compound  symmetry  case  functional  result
CaNd2Os3Si9  I4mm  -  r2SCAN meta-GGA  enthalpy of formation -0.57 eV per atom
HfCu2  I4/mmm  (001) surface  r2SCAN meta-GGA  E_vac − EF 4.81 eV